DFT results

[PBEsol] Al5Ge (Cmmm), interstitial fluorine atom (F_i) (remark: sensitive to the k-mesh): binding energy for single-F insertion = 2.63 eV
[a learned potential, on slabs that it relaxed and DFT didn't] GaAlP2O8 (P3221): average surface energy of the equilibrium crystal shape from slabs relaxed with a machine-learned potential rather than DFT = 1.02 J/m², area fraction of the dominant facet family in the Wulff shape (MLIP-relaxed slabs, no DFT relaxation) = 92 %, equilibrium crystal shape (ECS) flatness (slabs relaxed by ML potential, not DFT) = 1.08, elongation of the Wulff polyhedron based on surface slabs relaxed by a machine-learned force field instead of DFT = 1, Wulff shape sphericity (MLIP-relaxed slabs, no DFT relaxation) = 0.84
[r2SCAN] BiPbPd2 (Cm): V/N = 21 Å³ per atom
[RPBE] Zr4Co2N (Fd-3m), (111) surface: O adsorption energy (RPBE) = -2.533 eV
[r2SCAN] Ti5Sr5O13 (P-1): V/N = 13 Å³ per atom
[r2SCANh] Mo6Zn7O24 (P-1): V/N = 14 Å³ per atom
[r2SCAN] Ru3Ta2 (I4/mmm), (110)-oriented surface, slab: large: H adsorption energy (r2SCAN) = -0.912 eV
[a learned potential, Reuss's bound at 300 K, on a structure that the potential relaxed and DFT didn't] monoclinic strontium orthosilicate: Reuss bulk modulus at 300 K from a machine-learning interatomic potential = 90.4 GPa